First-principles data

Pb3CdZn2O12H6 (P21/c) | r2SCAN+rVV10 | mean atomic volume: 10.0 Å³ per atom
WMg2Se5 (P-1) | r2SCAN+rVV10 | calculated E_gap: 1.35 eV
Ge2Sb4Se3 (R-3m) | r2SCAN+rVV10 | bulk modulus B_0: 36 GPa
AlGa2B3 (Immm) | r2SCAN meta-GGA | mean atomic volume: 14.5 Å³ per atom
CoMnGe2 (P21) | r2SCAN meta-GGA | largest atomic magnetic moment: 2.74 μ_B | J_s: 0.00 T | absolute value of the spin polarization at E_F: 0.00 % | lowest energy among non-FM spin configurations, referenced to FM: -17 meV per magnetic atom
ScSnF7 (Imma) | r2SCAN meta-GGA | first-stage gravimetric F2 release capacity: 8.5 %
Cr2Se2S(001) surface (Pna21) | r2SCAN+rVV10 | surface energy γ: 0.70 J m-2
In4Ga3P3Se6 (F222), (131) surface | r2SCAN+rVV10 | surface energy γ: 0.66 J m-2
Fe2Ti4Mg(110) surface (I4/mmm) | r2SCAN meta-GGA | work function Φ: 4.16 eV
L12 Rh3Zr | r2SCAN meta-GGA | modulus of rigidity: 121 GPa | Young modulus: 308 GPa
SnTiSi (P21/m) | PET-MAD, harmonic, on a structure that the potential relaxed and DFT didn't | frequency of the softest zone-centre optic mode with a machine-learning interatomic potential (negative when imaginary): 10 cm⁻¹ | MLIP highest zone-center phonon frequency without the non-analytical correction: 445 cm⁻¹ | lowest phonon frequency at cell-doubling wavevectors from a machine-learning potential (negative if imaginary): -41 cm⁻¹ | most negative phonon frequency (MLIP, 0 if no imaginary modes): -41 cm⁻¹ | upper limit of the phonon spectrum predicted by an ML potential: 453 cm⁻¹
NbSrSe3 (Pnma) | r2SCAN+rVV10 | largest atomic magnetic moment: 0.49 μ_B | J_s: 0.00 T | absolute value of the spin polarization at E_F: 0.00 % | lowest energy among non-FM spin configurations, referenced to FM: -9 meV per magnetic atom
Zr4HfC4 (P-1) | r2SCAN meta-GGA | crystal density: 7.55 g cm⁻³ | energy relative to competing phases: -2 meV per atom | crystal binding energy relative to isolated atoms: 7.59 eV/atom | electronic density of states at the Fermi level N(E_F): 0.25 per eV per atom
GaRu2Fe2Nb2Ti (P-4m2) | DFT (PBEsol) (remark: the magnetic order is undecided) | largest atomic magnetic moment: 0.54 μ_B | J_s: 0.00 T | absolute value of the spin polarization at E_F: 0.00 % | lowest energy among non-FM spin configurations, referenced to FM: -2 meV per magnetic atom
In2Fe3MnO9 (Cmcm) | r2SCAN+U+rVV10 | bulk modulus B_0: 187 GPa
WMgLaNaO6 (F-43m) | r2SCAN meta-GGA | crystal density: 6.46 g cm⁻³ | crystal binding energy relative to isolated atoms: 6.01 eV/atom